With r2SCAN+D3(BJ)-ATM, we obtain for Cd₅S₂SeTe₂ in R3m a formation enthalpy of -0.67 eV/atom.

With r2SCAN+SOC, we obtain for zinc yttrium nitride (ZnY₃N) in Pmmm a formation enthalpy of -0.82 eV/atom.

With PET-OMAD-S (machine-learned potential), we obtain for ScTiCu₄GeAl in P4/mmm a formation enthalpy of -0.33 eV/atom.

Experiment gives LiBO2 (P21/c) a formation enthalpy of -246.7 kcal/mol (298 K). With PBEsol, we obtain for LiBO2 in Cc a formation enthalpy of -2.42 eV/atom.